Computed values

With DFT-LDA, we obtain for ordered Zr0.5Ti0.5Ge in P-6m2, no. 187 (initial space group P3m1) a heat of formation of -0.70 eV/atom.